DFT results

Calculations on a Zn atom (bonded to 5 O; 3.13 Å from the defect) at interstitial H (charge -1; as H on metal; nearest metals Zn at 1.8 Å, Zn at 2.0 Å, Ga at 2.0 Å, Ga at 2.8 Å and Zn at 3.1 Å) in amorphous InGaZnO4 generated with a cooling rate of 3 K/ps with LAK on r²SCAN geometries (remark: such values missed their lab check; a learned potential made the glass; usually not the lowest form at this charge) yield a nuclear quadrupole coupling constant C_Q of ⁶⁷Zn of -26.4 MHz.